Computed values

HSE06 on r2SCAN geometries predicts that a Zn atom (neighbours O at 1.94, 1.99 and 2.09 Å; H at 1.80 and 1.95 Å; nearest metal Zn at 2.96 Å; 1.8 Å from the defect) at an O vacancy holding two H (charge +1; as two H on metals; the missing O was bonded to 2 In and 2 Zn; nearest metals Zn at 2.0 Å, In at 2.0 Å, Zn at 2.2 Å, In at 2.9 Å and Ga at 3.0 Å) in amorphous mixed oxide of indium, gallium and zinc in the atomic proportions 1:1:4 (remark: a learned potential made the glass; the structure isn't a minimum in HSE06; this form is never the stable one in HSE06) has a s-like net spin within the atom's PAW radius of -0.008 electrons, a spin-up minus spin-down p occupancy of the atom's PAW sphere of 0.000 electrons and a spin-up minus spin-down d occupation in the atom's PAW sphere of 0.046 electrons.
DFT-r2SCAN predicts that an O atom (neighbours Ga at 1.89 Å (which has 5 O), In at 2.09 Å (5 O), In at 2.16 Å (4 O); 2.68 Å from the defect) at an O vacancy (charge +1; the missing O was bonded to 1 In and 2 Ga; nearest metals In at 2.1 Å, Ga at 2.1 Å, Ga at 2.8 Å, Ga at 3.2 Å and Ga at 3.3 Å) in amorphous In-Ga-Zn oxide (In:Ga:Zn = 1:3:2) (remark: a learned potential made the glass; it may ionize in a larger cell; this form is never the stable one in HSE06) has a s-like net spin within the atom's PAW radius of 0.012 electrons and a spin-up minus spin-down p occupancy of the atom's PAW sphere of 0.039 electrons.
DFT-r2SCAN gives an In atom (neighbours O at 2.06, 2.07, 2.10 and 2.13 Å; nearest metal Ga at 3.27 Å; 4.16 Å from the defect) at an O vacancy (charge +1; the missing O was bonded to 1 In, 1 Ga and 1 Zn; nearest metals In at 2.0 Å, Ga at 2.1 Å, Zn at 2.2 Å, Ga at 3.3 Å and Ga at 3.7 Å) in amorphous mixed oxide of indium, gallium and zinc in the atomic proportions 1:4:1 (remark: a learned potential made the glass; this form is never the stable one in HSE06) a s-like net spin within the atom's PAW radius of 0.001 electrons, a spin-up minus spin-down p occupancy of the atom's PAW sphere of 0.000 electrons and a spin-up minus spin-down d occupation in the atom's PAW sphere of 0.000 electrons.
HSE06 on r2SCAN geometries predicts that an O atom (neighbours Ga at 1.87 Å (which has 4 O), Ga at 1.88 Å (3 O), Ga at 2.10 Å (6 O); 2.67 Å from the defect) at an O vacancy (charge +1; the missing O was bonded to 2 In and 2 Ga; nearest metals Ga at 1.8 Å, In at 2.5 Å, Ga at 2.6 Å, In at 2.8 Å and Ga at 3.4 Å) in non-crystalline In-Ga oxide of metal composition In:Ga = 2:1 (remark: a learned potential made the glass; it may ionize in a larger cell; this form is never the stable one in HSE06) has a s-like net spin within the atom's PAW radius of 0.010 electrons and a spin-up minus spin-down p occupancy of the atom's PAW sphere of 0.057 electrons.
LAK on r2SCAN geometries predicts that an O atom (neighbours Ga at 1.82 Å (which has 4 O), Ga at 1.88 Å (3 O), Zn at 2.18 Å (5 O); 2.97 Å from the defect) at an O vacancy holding one H (charge 0; as H on metal; the missing O was bonded to 3 Ga; nearest metals Ga at 1.5 Å, Ga at 1.8 Å, Ga at 2.1 Å, Ga at 3.2 Å and Ga at 3.7 Å) in non-crystalline Ga-Zn oxide of metal composition Ga:Zn = 5:1 (remark: a learned potential made the glass; this form is never the stable one in HSE06) has a s-like net spin within the atom's PAW radius of 0.007 electrons and a spin-up minus spin-down p occupancy of the atom's PAW sphere of 0.058 electrons.
DFT-r2SCAN predicts that a Ga atom (neighbours O at 1.84, 1.90 and 1.92 Å; H at 1.57 Å; nearest metal Zn at 2.81 Å; 1.57 Å from the defect) at an O vacancy holding one H (charge 0; as H on metal; the missing O was bonded to 1 Ga and 2 Zn; nearest metals Ga at 1.6 Å, Zn at 2.1 Å, Zn at 2.9 Å, Zn at 3.1 Å and Zn at 3.5 Å) in non-crystalline Ga-Zn oxide of metal composition Ga:Zn = 1:5 (remark: a learned potential made the glass; this form is never the stable one in HSE06) has a s-like net spin within the atom's PAW radius of 0.001 electrons, a spin-up minus spin-down p occupancy of the atom's PAW sphere of 0.005 electrons and a spin-up minus spin-down d occupation in the atom's PAW sphere of 0.000 electrons.
DFT-r2SCAN gives an O atom (neighbours Ga at 1.91 Å (which has 3 O), Zn at 2.00 Å (5 O), In at 2.17 Å (5 O), In at 2.33 Å (5 O); 3.26 Å from the defect) at an O vacancy (charge +1; the missing O was bonded to 2 In and 1 Ga; nearest metals Ga at 2.0 Å, In at 2.3 Å, In at 2.7 Å, Zn at 3.6 Å and Ga at 3.8 Å) in amorphous mixed oxide of indium, gallium and zinc in the atomic proportions 10:1:1 (remark: a learned potential made the glass; this form is never the stable one in HSE06) a s-like net spin within the atom's PAW radius of 0.005 electrons and a spin-up minus spin-down p occupancy of the atom's PAW sphere of 0.027 electrons.
HSE06 on r2SCAN geometries predicts that an In atom (neighbours O at 2.08, 2.14, 2.23, 2.26, 2.27 and 2.36 Å; nearest metal Zn at 2.99 Å; 5.22 Å from the defect) at an O vacancy holding one H (charge 0; as H on metal; the missing O was bonded to 1 Ga and 2 Zn; nearest metals Ga at 1.8 Å, Zn at 2.1 Å, Zn at 2.7 Å, Zn at 2.8 Å and Zn at 3.7 Å) in amorphous mixed oxide of indium, gallium and zinc in the atomic proportions 1:1:2 (remark: a learned potential made the glass; it may ionize in a larger cell; this form is never the stable one in HSE06) has a s-like net spin within the atom's PAW radius of 0.004 electrons, a spin-up minus spin-down p occupancy of the atom's PAW sphere of 0.001 electrons and a spin-up minus spin-down d occupation in the atom's PAW sphere of 0.001 electrons.
HSE06 on r2SCAN geometries gives a Ga atom (neighbours O at 1.80, 1.85 and 1.90 Å; nearest metal Zn at 2.87 Å; 3.84 Å from the defect) with the most spin in its sphere at an O vacancy holding one H (charge 0; as H on metal; the missing O was bonded to 1 Ga and 3 Zn; nearest metals Ga at 1.6 Å, Zn at 1.8 Å, Zn at 2.2 Å, Zn at 3.7 Å and Zn at 3.8 Å) in low-density amorphous structure of InGaZnO₄ at 4.75 grams per cubic centimetre (remark: a learned potential made the glass; this form is never the stable one in HSE06) a s-like net spin within the atom's PAW radius of 0.095 electrons, a spin-up minus spin-down p occupancy of the atom's PAW sphere of 0.103 electrons and a spin-up minus spin-down d occupation in the atom's PAW sphere of 0.016 electrons.
LAK on r2SCAN geometries predicts that a Zn atom (neighbours O at 1.91, 1.94, 2.03 and 2.03 Å; nearest metal Zn at 2.95 Å; 5.06 Å from the defect) at an O vacancy holding one H (charge 0; as H on metal; the missing O was bonded to 1 Ga and 2 Zn; nearest metals Zn at 1.4 Å, Zn at 2.0 Å, Ga at 2.6 Å, Ga at 3.2 Å and Zn at 3.5 Å) in non-crystalline Ga-Zn oxide of metal composition Ga:Zn = 1:2 (remark: a learned potential made the glass; this form is never the stable one in HSE06) has a s-like net spin within the atom's PAW radius of 0.002 electrons, a spin-up minus spin-down p occupancy of the atom's PAW sphere of 0.003 electrons and a spin-up minus spin-down d occupation in the atom's PAW sphere of 0.003 electrons.
DFT-r2SCAN gives a Ga atom (neighbours O at 1.76, 1.83, 1.85 and 1.90 Å; nearest metal Ga at 2.97 Å; 4.24 Å from the defect) at an O vacancy (charge +1; the missing O was bonded to 1 In and 2 Ga; nearest metals Ga at 2.1 Å, In at 2.1 Å, Ga at 2.6 Å, Ga at 2.9 Å and Ga at 3.4 Å) in non-crystalline In-Ga oxide of metal composition In:Ga = 1:5 (remark: a learned potential made the glass; it may ionize in a larger cell; this form is never the stable one in HSE06) a s-like net spin within the atom's PAW radius of 0.008 electrons, a spin-up minus spin-down p occupancy of the atom's PAW sphere of 0.007 electrons and a spin-up minus spin-down d occupation in the atom's PAW sphere of 0.001 electrons.
HSE06 on r2SCAN geometries predicts that an In atom (neighbours O at 2.05, 2.09 and 2.14 Å; nearest metal Zn at 3.14 Å; 1.86 Å from the defect) with the most spin in its sphere at an O vacancy holding one H (charge 0; as H on metal; the missing O was bonded to 1 In and 2 Ga; nearest metals In at 1.9 Å, Zn at 2.0 Å, In at 2.4 Å, In at 2.5 Å and Ga at 3.4 Å) in amorphous In-Ga-Zn oxide (In:Ga:Zn = 4:1:1) (remark: a learned potential made the glass; the structure isn't a minimum in HSE06; this form is never the stable one in HSE06) has a s-like net spin within the atom's PAW radius of 0.133 electrons, a spin-up minus spin-down p occupancy of the atom's PAW sphere of 0.094 electrons and a spin-up minus spin-down d occupation in the atom's PAW sphere of 0.001 electrons.
HSE06 on r2SCAN geometries predicts that a Ga atom (neighbours O at 1.82, 1.83, 1.88 and 2.10 Å; H at 1.74 Å; nearest metal Ga at 2.98 Å; 1.74 Å from the defect) at an O vacancy holding two H (charge +1; as two H on metals; the missing O was bonded to 1 In, 1 Ga and 2 Zn; nearest metals In at 1.8 Å, Zn at 2.2 Å, Zn at 2.2 Å, Ga at 2.3 Å and Zn at 3.5 Å) in amorphous mixed oxide of indium, gallium and zinc in the atomic proportions 2:1:1 (remark: a learned potential made the glass; the structure isn't a minimum in HSE06; this form is never the stable one in HSE06) has a s-like net spin within the atom's PAW radius of -0.003 electrons, a spin-up minus spin-down p occupancy of the atom's PAW sphere of 0.012 electrons and a spin-up minus spin-down d occupation in the atom's PAW sphere of 0.016 electrons.
DFT-r2SCAN gives a Zn atom (neighbours O at 1.90, 1.97 and 1.99 Å; nearest metal Ga at 2.68 Å; 1.96 Å from the defect) at an O vacancy (charge +1; the missing O was bonded to 1 In, 1 Ga and 2 Zn; nearest metals Ga at 1.9 Å, Zn at 2.0 Å, Zn at 2.4 Å, In at 2.6 Å and In at 3.4 Å) in amorphous mixed oxide of indium, gallium and zinc in the atomic proportions 3:1:2 (remark: a learned potential made the glass; this form is never the stable one in HSE06) a s-like net spin within the atom's PAW radius of 0.039 electrons, a spin-up minus spin-down p occupancy of the atom's PAW sphere of 0.051 electrons and a spin-up minus spin-down d occupation in the atom's PAW sphere of 0.014 electrons.
HSE06 on r2SCAN geometries gives a Zn atom (neighbours O at 1.90, 1.97 and 2.02 Å; nearest metal Zn at 2.73 Å; 1.57 Å from the defect) with the most spin in its sphere at an O vacancy (charge +1; the missing O was bonded to 1 In and 3 Zn; nearest metals Zn at 1.6 Å, Zn at 1.9 Å, In at 2.5 Å, Zn at 3.2 Å and Zn at 3.5 Å) in amorphous mixed oxide of indium, gallium and zinc in the atomic proportions 2:1:2 (remark: a learned potential made the glass; this form is never the stable one in HSE06) a s-like net spin within the atom's PAW radius of 0.075 electrons, a spin-up minus spin-down p occupancy of the atom's PAW sphere of 0.068 electrons and a spin-up minus spin-down d occupation in the atom's PAW sphere of 0.000 electrons.
DFT-r2SCAN predicts that a Ga atom (neighbours O at 1.83, 1.83, 1.84 and 1.88 Å; nearest metal Zn at 2.84 Å; 1.45 Å from the defect) at an O vacancy (charge +1; the missing O was bonded to 3 Ga; nearest metals Ga at 1.5 Å, Ga at 2.2 Å, Ga at 2.6 Å, Zn at 3.3 Å and Ga at 3.3 Å) in amorphous Ga-Zn oxide (Ga:Zn = 2:1) (remark: a learned potential made the glass; this form is never the stable one in HSE06) has a s-like net spin within the atom's PAW radius of 0.003 electrons, a spin-up minus spin-down p occupancy of the atom's PAW sphere of 0.005 electrons and a spin-up minus spin-down d occupation in the atom's PAW sphere of 0.002 electrons.